First-principles data

## diamond cubic Si (space group Fd-3m), substitutional Zn atom complexed with Cr at an interstitial site, charge +1, spin 3/2, about C3v symmetry, nucleus: Si with 4 Si at 2.34 to 2.40 Å and 1 Cr at 2.57 Å, 2.57 Å from the atom with the most spin, mean of 3 alike
DFT-HSE06 results
remark: may be spin-contaminated; the isotropic part lacks core polarization
smallest-magnitude principal value of the ²⁹Si hyperfine tensor: 3.98 MHz
median-magnitude eigenvalue of A(²⁹Si): 5.37 MHz
largest-magnitude principal component of A(²⁹Si): 8.61 MHz

## 3C-SiC (space group F-43m), Fe on Si's site, 3C polytype, charge +2, spin 1, about Td symmetry, nucleus: Si with 4 C at 1.88 to 1.89 Å, 5.34 Å from the atom with the most spin, mean of 12 alike
DFT-HSE06 results
remark: may be spin-contaminated; the isotropic part lacks core polarization
smallest-magnitude principal value of the ²⁹Si hyperfine tensor: -1.11 MHz
median-magnitude eigenvalue of A(²⁹Si): -1.13 MHz
largest-magnitude principal component of A(²⁹Si): -1.50 MHz